Task: estimate the PBEsol result for Sn₅Ga₃Ba₂ [P-4m2].
Answer: electronic density of states near the Fermi level (within about 0.4 eV) 0.446 states/eV per atom

Task: estimate the PBEsol result for Al₅CoIr₄ [P4/mmm].
Answer: electronic density of states near the Fermi level (within about 0.4 eV) 0.277 states/eV per atom, degree of spin polarisation around E_F 5.08 % and maximum site-projected spin moment 0.365 μ_B

Q: What does r2SCAN give for sodium-site strontium (SrNa) in MnTl₂NaCl₆ [I4/m] (1 in every 5 substituted)?
A: The cell parameter a is 7.002 Å, the unit-cell edge length c is 10.79 Å, the mean distance between the dopant and its 6 nearest neighbours is 2.820 Å and the lattice volume change on a per-atom basis is 2.548 %.

Q: What does PBEsol give for GaFeMnMo [F-43m]?
A: The electronic density of states near the Fermi level (within about 0.4 eV) is 0.588 states/eV per atom.